Calculated properties

At the DFT-PBEsol level, gamma-TiCu (space group P4/nmm) (at 12 GPa) shows a relative change in volume ΔV/V0 of -6.848 %. At the DFT-PBE level, lanthanum yttrium aluminum oxide (LaYAl2O6) (space group P4/mmm) (pressure: 5 GPa) shows a relative change in volume ΔV/V0 of -2.387 %. At the DFT-PBEsol level, Al3PAs2 (space group P3m1) (pressure: 1 GPa) shows a relative change in volume ΔV/V0 of -1.258 %. According to rev-vdW-DF2, SnReSe4 (space group P3m1) (at 0.5 GPa) has a relative change in volume ΔV/V0 of -1.461 %. According to DFT-PBEsol, potassium sodium iron fluoride (KNaFeF4) (space group I4mm) (pressure: 3 GPa) has a relative change in volume ΔV/V0 of -5.339 %. According to DFT-PBEsol, intermetallic FePt3 (space group P4/mmm) (pressure: 3 GPa) has a relative change in volume ΔV/V0 of -1.105 %. According to DFT-PBE, wurtzite gallium mononitride (pressure: 9 GPa) has a relative change in volume ΔV/V0 of -4.640 %. At the DFT-PBEsol level, Sn2CO2 (space group I-4m2) (pressure: 6 GPa) shows a relative change in volume ΔV/V0 of -5.371 %. According to DFT-r2SCAN, intermetallic TiMo (space group R-3m) (pressure: 6 GPa) has a relative change in volume ΔV/V0 of -3.264 %. According to DFT-r2SCAN, CoNi4Si10 (space group I4/m) (at 5 GPa) has a relative change in volume ΔV/V0 of -2.660 %. At the DFT-PBEsol level, bismuth ruthenium iron oxide (BiRuFe2O6) (space group R3) (pressure: 2.5 GPa) (remark: not the ground state) shows a relative change in volume ΔV/V0 of -3.047 %. At the DFT-PBEsol level, zirconium niobium nitride (ZrNb2N3) (space group P-3m1) (pressure: 8 GPa) shows a relative change in volume ΔV/V0 of -2.420 %. At the DFT-PBE level, indium hafnium zirconium silicide (In2HfZrSi2) (space group P-3m1) (pressure: 4 GPa) shows a relative change in volume ΔV/V0 of -3.710 %. According to PBE+D3(BJ), ZnGeN2 (zinc germanium dinitride) (space group P-6m2) (pressure: 1.5 GPa) has a relative change in volume ΔV/V0 of -2.070 %. According to DFT-PBE, CaOsO2Se (space group P4/mmm) (at 3 GPa) has a relative change in volume ΔV/V0 of -2.893 %. At the DFT-PBE level, tetragonal strontium tungsten oxide (pressure: 8 GPa) shows a relative change in volume ΔV/V0 of -9.567 %.